LiKF2 (I-42d) by DFT-PBE => highest zone-centre vibration of the computed cell 461.3 cm⁻¹
ScCu2AlO4(010) slab (C2/m), t_film = 6.1 Å by DFT-PBEsol => electron affinity 2.55 eV
TaNbN2 (Pm), neutral N vacancy (next to 5 Ta), 24-atom cell, from the pure elements by revTPSS (remark: doubtful: it includes the strain energy of another functional's geometry) => formation energy 3.42 eV
1T-SnSSe, 2D sheet, 1-layer-thick film by PBEsol+D3(BJ) (remark: doubtful) => electron affinity 5.29 eV